Computed values

Cs2Li2GeCl6 (space group C2/m); r²SCAN+rVV10; cell volume per atom 28.6 Å³ per atom
LiLaGe2 (space group Pnma); r²SCAN; reflectivity (450 nm) 48 %; reflectivity (550 nm) 45 %; reflectivity (633 nm) 45 %; reflectivity (650 nm) 44 %